Compound; System; Method; Remark; Result
AlF₃; PKA on the Al sublattice, α-AlF₃, CN = 6 (F), 176 atoms, 0 K, knock-on along the Miller–Bravais direction [-0.28 1 -0.72 -0.28], 24° from the closest bond, miss distance 0.8 Å to the F atom 1.6 Å in front; r2SCAN molecular dynamics; not checked against measurements; stored energy E_stored of the relaxed displacement damage from a primary knock-on atom of 74 eV 12.57 eV
S₂W; PKA on the S sublattice, 2H, bonded to 3 W, 150 atoms at 0 K, r2SCAN+rVV10 lattice, kick [0.8 -1 0.2 -0.14], 60° off bond, 1.4 Å impact parameter with the S atom 2.8 Å ahead, one run after a 14.3 eV kick; r2SCAN; not checked against measurements; total formation energy of the relaxed residual defects 6.51 eV
MoS₂; PKA on the Mo sublattice, 2H polytype, 6-fold S-coordinated, 150-atom supercell at 0 K, r2SCAN+rVV10 lattice constants, recoil along [0.69 0.31 -1 -0.51], 31° from the nearest bond direction, impact parameter 1.2 Å to the S atom 2.1 Å ahead; r2SCAN molecular dynamics; not checked against measurements; "stored energy E_stored of the relaxed displacement damage from a primary knock-on atom of 22.6 eV 8.80 eV; stored energy E_stored of the relaxed displacement damage from a primary knock-on atom of 24.8 eV 8.78 eV"
N₂OSi₂; PKA on the Si sublattice, sinoite structure, c < b < a, PKA with 3 N and 1 O nearest neighbours, 200 atoms at 0 K, launch direction [-0.32 1 -0.84] lying 36° from the nearest bond, closest pass 1.0 Å to the O atom 3.6 Å ahead, a single trajectory at a recoil energy of 61.6 eV; PBEsol on r2SCAN geometries; not checked against measurements; total formation energy of the relaxed residual defects 6.09 eV